{"formula": "amorphous In-Zn oxide (In:Zn = 1:3)", "case": "Zn atom (bonded to 4 O; 3.10 Å from the defect) at an O vacancy (charge +2; the missing O was bonded to 1 In and 3 Zn; nearest metals Zn at 2.2 Å, Zn at 2.4 Å, Zn at 2.4 Å, In at 2.6 Å and Zn at 3.1 Å)", "xc": "DFT (r2SCAN)", "remark": "such values missed their lab check; a learned potential made the glass; the sign means little, as η is near 1", "⁶⁷Zn quadrupole coupling constant (C_Q) [MHz]": 20.4, "asymmetry parameter of the nuclear quadrupole interaction": 0.99}
{"formula": "amorphous Ga-Zn-O with Ga:Zn = 1:2", "case": "Zn atom (bonded to 4 O; 3.90 Å from the defect) at an O vacancy holding one H (charge +1; as H on metal; the missing O was bonded to 1 Ga and 3 Zn; nearest metals Ga at 1.9 Å, Zn at 2.0 Å, Zn at 2.5 Å, Zn at 2.6 Å and Zn at 3.5 Å)", "xc": "DFT (r2SCAN)", "remark": "such values missed their lab check; a learned potential made the glass", "⁶⁷Zn quadrupole coupling constant (C_Q) [MHz]": 22.9, "asymmetry parameter of the nuclear quadrupole interaction": 0.27}
{"formula": "amorphous Ga-Zn-O with Ga:Zn = 1:5", "case": "Zn atom (bonded to 4 O; 3.47 Å from the defect) at an O vacancy holding one H (charge -1; as H on metal; the missing O was bonded to 1 Ga and 3 Zn; nearest metals Ga at 1.6 Å, Zn at 1.8 Å, Zn at 2.1 Å, Zn at 2.7 Å and Ga at 3.2 Å)", "xc": "LAK on r²SCAN geometries", "remark": "such values missed their lab check; a learned potential made the glass; metals trap two of the electrons, and in HSE06 such forms are almost never as stable as charge +1", "⁶⁷Zn quadrupole coupling constant (C_Q) [MHz]": -16.2}
{"formula": "amorphous In-Zn oxide (In:Zn = 1:5)", "case": "Zn atom (bonded to 5 O; to 4 O without the defect; 2.41 Å from the defect) at interstitial H (charge -1; as a hydroxyl; nearest metals Zn at 2.4 Å, Zn at 2.4 Å, Zn at 2.7 Å, Zn at 2.7 Å and Zn at 3.0 Å)", "xc": "LAK on r²SCAN geometries", "remark": "such values missed their lab check; a learned potential made the glass; it may ionize in a larger cell; metals trap two of the electrons, and in HSE06 such forms are almost never as stable as charge +1; includes a lasting rearrangement of the glass", "⁶⁷Zn quadrupole coupling constant (C_Q) [MHz]": -7.5}